Calculated properties

Calculations on SiH2(NEt2)2 adsorbed on fluorinated rutile TiO2(110), with 5.2 terminal F and 5.2 bridging F per nm² (coverage 0.65 per nm², intact) with r2SCAN+rVV10 (remark: the gap nearly closes, so it's sensitive to the cell and method; the surface is metastable, as it has a lower form; at best metastable, as a reacted form is lower in r2SCAN+rVV10) yield a shortest nonbonded distance from adsorbate H to surface Ti of 3.34 Å, a largest change in Si-N bond length on adsorption of 0.024 Å and a largest change in Si-H bond length on adsorption of -0.015 Å.